Calculated properties

Task: estimate the PET-OMat-S (machine-learned potential) result for orthorhombic Ni₃Fe₂Mn (space group Amm2).
Answer: formation energy -0.01 eV per atom

Task: estimate the DFT-HSE06 result for monoclinic TaSiC₂ (space group Cm).
Answer: calculated energy band gap 0.00 eV